Calculated properties

Compound	Space group	Case	Theory	Remark	Result
cubic tungsten mononitride	Pm-3m, cubic	substitutional cadmium impurity at the nitrogen site (CdN), rich limits from the elemental reference phases or the onset of spontaneous vacancy formation, neglecting secondary compound phases	optB86b-vdW on r²SCAN geometries	not checked against measurements	defect formation energy of dissolved Cd, W-rich chemical potentials, bulk Cd reference 4.50 eV; defect formation energy of dissolved Cd, N-rich chemical potentials, bulk Cd reference 5.59 eV
bilayer of MoSSe (S-Mo-Se from the bottom) on MoSSe (Se-Mo-S from the bottom) sliding from AbA BcB to AbA CaC stacking	-	strain: -2% biaxial, stacking order: bottom → top, anions: uppercase	r²SCAN+rVV10	this method missed its lab check	shear soliton width (Frenkel-Kontorova model) 4.27 nm
gas-phase oxidative addition of Si2H6 to the acetylacetonate complex Rh(C2H4)2(acac), yielding Rh(C2H4)2(SiH3)2(acac)	-	acac: acetylacetonate	PBE0-D3(BJ)//ωB97X-D3(BJ)	the same calculation in ωB97M-V missed its lab check on transition metals' reaction enthalpies	enthalpy of reaction at 298 K -47.4 kJ/mol
the gas-phase dissociation ScCp2(SH)⁻ → ScCp2⁻ + SH	-	-	ωB97M-V//ωB97X-D3(BJ)	not checked against measurements; a ground state's spin is unsure	dissociation energy at 0 K 4.54 eV
AlN(10-10) slab with a single H adsorbed on every top-layer N and a single NH2 on every top-layer Al	-	band of the less bonded N-H stretch of hydrogen-bonded NH2 bonded to Al (one mode per cell) at the reacting site after the step N-H* + HfCl4 → N-HfCl3* + HCl, slab model with a cell area of 0.9 nm²	r²SCAN+rVV10	not checked against measurements; noisy force constants; the product may have lower forms	infrared band strength per cell for out-of-plane polarisation 0.1 km/mol
gaseous MoCl4(OiPr)	-	name: tetrachloro(isopropoxo)molybdenum	binary-encounter-Bethe (BEB) theory on G0W0 levels//ωB97X-D3(BJ)	not checked against measurements	total electron ionization cross section at 10 eV 0.0585 Å²; total electron ionization cross section at 12 eV 0.826 Å²; total electron ionization cross section at 15 eV 4.11 Å²; total electron ionization cross section at 20 eV 10.9 Å²; total electron ionization cross section at 30 eV 20.1 Å²; total electron ionization cross section at 50 eV 27.4 Å²
adsorbate-free β-Si3N4(10-10)	-	surface N atom (bonded to 2 Si, and to Al of the adsorbate; level with the adsorbate-free surface's top heavy atom; one of 2 alike) beside reacted AlCl3 (split into AlCl (on N) and 2 × Cl (on Si)), 0.76 nm⁻² coverage	PBEsol ΔSCF on r²SCAN+rVV10 geometries	its lab check passed, but had no case like this; other products may be lower	BE(N 1s) relative to E_vac of the surface prior to adsorption (single-line experimental calibration) 402.80 eV; binding energy offset of the nitrogen 1s photoemission peak from the substrate's own peak -0.86 eV
zinc-blende Si0.5Ge0.5	-	boron–fluorine defect pair (B_Si–F_i), an ordered alloy, charge -1, spin 1/2, about C3v symmetry, nucleus: B with 1 F at 1.43 Å and 3 Ge at 2.14 Å, part of the defect, 3.63 Å from the atom with the most spin	hybrid DFT (HSE06)	this charge is never the stable one; probably depends on the cell's size; in a test radical the isotropic part was over 25% off the all-electron value	boron-11 hyperfine tensor eigenvalue closest to zero 0.88 MHz; intermediate-magnitude principal value of A(¹¹B) 0.88 MHz; largest-magnitude principal value of the ¹¹B hyperfine tensor 3.47 MHz; core-polarization correction to the ¹¹B Fermi-contact hyperfine coupling -0.99 MHz
reaction Sc(CH3NCH2)(N(CH3)2)2* → Sc(N(CH3)2)2* + CH3NCH2* on Sc/Si-terminated ScSi(010) (axes c < a < b)	-	-	rev-vdW-DF2	this method puts whole depositions too far uphill	ΔE_r (each adsorbed species calculated separately) 1.58 eV
silicon nitride wet-etch step in which aqueous F⁻ with NH4⁺ breaks the Si-N bond of the model cluster Si(NH2)F2-NHSiH3	-	3 extra explicit H2O, [preassociated etchant] = 1 M, associative mechanism	r²SCAN-D4/SMD//B3LYP-D4	this method missed its lab check; probably overstates the barrier, as another protonated group would leave first; ωB97M-V's Si-N barriers are far below those from measured etch rates	Gibbs energy of activation at 25 °C taken as the largest increase from the reactants or any preceding minimum 28.4 kJ/mol; log10 k (Eyring, per bond, k in s⁻¹, 25 °C, 1 M preassociated etchant) 7.8
cubic nickel disilicide	Fm-3m, cubic	V_Ni–V_Si complex	PBEsol + transition-state theory with r²SCAN vibrations	the same calculation in r2SCAN missed its lab check on diffusion in compounds; an unusually large prefactor, for which the harmonic approximation is untested	log10 of the defect diffusion coefficient in cm²/s at 300 °C -13.1
single Sn adatom on bare CoSi2(111), ending in a Si-Co-Si trilayer	-	-	transition-state theory on rev-vdW-DF2 with r²SCAN+rVV10's prefactor	the same calculation in r2SCAN+rVV10 missed its lab check on barriers	per-path rate constant for hopping in the lowest-barrier direction at 25 °C 190 s⁻¹; per-path rate constant for hopping in the lowest-barrier direction at 100 °C 19000 s⁻¹; per-path rate constant for hopping in the lowest-barrier direction at 250 °C 3.9e+06 s⁻¹; per-path rate constant for hopping in the lowest-barrier direction at 400 °C 7.3e+07 s⁻¹
reaction MoCp2Cl2* → MoCp2Cl* + Cl* on Mo(110) precovered with 5.7 CH3 per nm²	-	periodic surface cell of 1.75 square nanometres	harmonic transition-state theory on optB88-vdW//rev-vdW-DF2	the same calculation in rev-vdW-DF2 missed its lab check on clean surfaces' barriers; any barrier to entering the layer is left out; may be too fast, as any rise to the separated fragments isn't counted	log10 γ (reaction probability per gas-phase collision with the surface, no blocking by the layer, 300 °C) 0.0
diffusion of the pair of substitutional C and a vacancy on N sites along the (10-12) twin boundary in WC-type TaN	-	-	DFT (PBEsol)	not checked against measurements	diffusion barrier along [1-210] 3.47 eV; diffusion barrier along [10-1-1] 4.20 eV; lowest-direction migration energy relative to bulk -0.61 eV; migration barrier in the easiest direction minus the bulk's, plus the segregation energy -2.18 eV
monoclinic zirconium dioxide	-	strontium–vacancy defect pair (SrZr–VO), charge +1, spin 1/2, on the O site with 3 Zr at a mean 2.09 Å, about C1 symmetry, nucleus: Zr with 7 O at 2.03 to 2.26 Å, 2.17 Å from the atom with the most spin	hybrid DFT (HSE06)	this charge is never the stable one; the isotropic part lacks core polarization	⁹¹Zr anisotropic hyperfine coupling constant b (A∥ = a + 2b) -2.48 MHz
hexagonal lanthana	-	fluorine–strontium defect pair (FO–SrLa), charge +1, spin 1/2, on the O site with 6 La at a mean 2.73 Å, about C1 symmetry, nucleus: La with 7 O at 2.31 to 2.81 Å, 2.81 Å from the atom with the most spin	r²SCAN on HSE06 geometries	a lower, rearranged state exists	net spin within the atom's Voronoi cell -0.003 electrons